Computed values

amorphous SiO2 with 4.1 OH per nm², band of the symmetric C-H stretch of CH3 bonded to N (2 modes per cell) at the reacting site before the step O-H* + (O)2Hf(C5H5)(NMe2)* → (O)3Hf(C5H5)* + HNMe2 (earlier: HfCp(NMe2)3 binds at O-H and loses NMe2 as HNMe2, then the grafted group loses NMe2 as HNMe2 to another O-H), 1.5 nm² cell by r2SCAN+rVV10 (remark: not checked against measurements; one small patch, and a learned potential made the glass) → infrared intensity (per cell, field normal to the surface) 1.3 km/mol